Calculated properties

* BaZn3Ga in I4mm, (100) face, 4.5-Å-thick slab: HSE12s work function 2.83 eV
* CoNi2Al2, (10-11) slab, thickness t ≈ 9 Å (ordered-cell indices): hybrid DFT (HSE06) (remark: doubtful) work function 4.12 eV
* HfV3In2C2 in P3m1, (11-20) face, 4.6-Å-thick slab: HISS (remark: doubtful) work function 3.83 eV
* Sc2RhZn in Fm-3m, (110) face, 9.2-Å-thick slab: r2SCAN+rVV10 work function 3.71 eV
* HfTaNb2C4 in R3m, (11-20) face, 7.9-Å-thick slab: DFT (r2SCAN) work function 3.64 eV
* ZrNbMn2 in Fm-3m, (110) face, 8.7-Å-thick slab: MS-PBEl work function 3.84 eV
* TiCuGeSi in P4/nmm, (100) face, 5.4-Å-thick slab: DFT (r2SCAN) work function 4.47 eV
* MnCo5Ga4 in P4/mmm, (110) surface, 8.0 Å film: DFT (r2SCAN) (remark: doubtful) work function 4.78 eV
* BaIn2Ga2 in I4/mmm, (100) face, 7.1-Å-thick slab: MS-B86bl work function 3.63 eV
* PtCuAl in F-43m, (110) face, 8.2-Å-thick slab: hybrid DFT (HSE06) work function 4.43 eV
* Mg2YNi, (001) slab, roughly 12 angstroms thick, using the ordered phase's crystallographic axes, outermost magnesium atoms replaced by indium: DFT (r2SCAN) work function 4.02 eV
* Zr5NbC5 in C2/m, (100) face, 9.8-Å-thick slab: hybrid DFT (HSE06) work function 3.25 eV